| Formula | Symmetry | System | Theory | Remark | Maximum zone-center phonon frequency (no LO-TO splitting) [cm-1] |
|---|---|---|---|---|---|
| CsHS | #11 | +1% biaxial strain in (010), no Poisson relaxation | PBEsol | without LO-TO splitting | 2570 |
| CaCoS2O8 | #12 | - | B3LYP | without LO-TO splitting | 1226 |
| ordered LaHf0.5Zr0.5NO2 | #5 | - | PBEsol | without LO-TO splitting | 816 |
| HfGeSe4 | I41/a | - | r²SCAN | without LO-TO splitting | 253 |